Formula & System & Theory & Remark & Result \\
\hline
pristine W(110) & C6H6 adsorbed, simulation cell cross-section 1.13 nm² & transition-state theory on rev-vdW-DF2//r²SCAN+rVV10 & this method missed its lab check on desorption & Arrhenius activation energy of molecular desorption (250 °C) 2.53 eV; log10 of the rate constant of molecular desorption in s⁻¹ (150 °C) -12.8; log10 of the rate constant of molecular desorption in s⁻¹ (250 °C) -7.0; log10 of the rate constant of molecular desorption in s⁻¹ (350 °C) -3.1; log10 of the rate constant of molecular desorption in s⁻¹ (450 °C) -0.3 \\
the gas-phase dissociative ionization e⁻ + MoO2(OMe) → MoO2 + OCH3⁺ (rearranged) + 2 e⁻ & - & r²SCAN-D4//ωB97X-D3(BJ) & not checked against measurements & thermochemical threshold energy at 0 K 11.79 eV \\